Simulation summary

- AlTa (P-3m1, no. 164): PBE mean atomic volume 17.4 Å3/atom
- AuMo3 (Fm-3m, no. 225): MACE-MPA-0 (machine-learned potential) mean atomic volume 16.4 Å3/atom